First-principles data

1. Y3AsP2O12 [#21]: vdW-DF3-opt2 (remark: doubtful: it includes the strain energy of another functional's geometry) ΔH_mix relative to YPO4 (P6222) and YAsO4 (P6222) 1.783 meV/atom